Calculated properties

According to a mean-field microkinetic model on RPBE//rev-vdW-DF2 (worse than guessing on published processes), thermal atomic layer deposition of NiSi2 by sequential exposure of the Si-terminated NiSi2(111) surface to Ni(Me-amd)2 and Si3H8 (doses: 10 Pa for 2 s then 100 Pa for 10 s, with 5 s purges, Me-amd: N,N'-dimethylacetamidinate) (remark: this model missed its lab check; growth from the precursor alone may be false; the precursor already loosens a ligand as it lands; the model has no sink for the precursor's carbon, so any that stays limits growth; saturation is unsure, as dense layers rebuild the surface; unlimited, CVD-like growth from an endless supply of gas, off the film's composition, with solid C favoured) has a net number of Ni atoms deposited per unit area per cycle at 400 °C of 1.2 atoms/nm² and a net number of Si atoms deposited per unit area per cycle at 400 °C of 0.00 atoms/nm².
According to a mean-field microkinetic model on RPBE//rev-vdW-DF2 (worse than guessing on published processes), thermal ALD of Ni2Si on Ni-terminated δ-Ni2Si(100) (axes b < a < c) from NiCl2, then SiH2I2 (doses: 10 Pa for 2 s then 100 Pa for 10 s, with 5 s purges) (remark: this model missed its lab check; growth from the precursor alone may be false; some by-products' volatility is assumed; saturation is unsure, as dense layers rebuild the surface; self-limited growth, off the film's composition; the amount may depend on the film's assumed reach) has a net number of Ni atoms deposited per unit area per cycle at 100 °C of 19 atoms/nm², a net number of Si atoms deposited per unit area per cycle at 100 °C of 39 atoms/nm², a net number of Ni atoms deposited per unit area per cycle at 200 °C of 20 atoms/nm², a net number of Si atoms deposited per unit area per cycle at 200 °C of 23 atoms/nm², a net number of Ni atoms deposited per unit area per cycle at 300 °C of 24 atoms/nm² and a net number of Si atoms deposited per unit area per cycle at 300 °C of 26 atoms/nm².
According to a mean-field microkinetic model on rev-vdW-DF2 (worse than guessing on published processes), thermal ALD of NiSi on Ni/Si-terminated NiSi(111) from Ni(Me-amd)2, then SiH4 (doses: 10 Pa for 2 s then 100 Pa for 10 s, with 5 s purges, Me-amd: N,N'-dimethylacetamidinate) (remark: this model missed its lab check; growth from the precursor alone may be false; the precursor already loosens a ligand as it lands; the model has no sink for the precursor's carbon, so any that stays limits growth; saturation is unsure, as dense layers rebuild the surface; by-products leave only because the model's crowding weakens their binding; unlimited, CVD-like growth from an endless supply of gas, with solid C favoured; the amount may depend on the film's assumed reach) has a net number of Ni atoms deposited per unit area per cycle at 400 °C of 9400 atoms/nm² and a net number of Si atoms deposited per unit area per cycle at 400 °C of 9500 atoms/nm².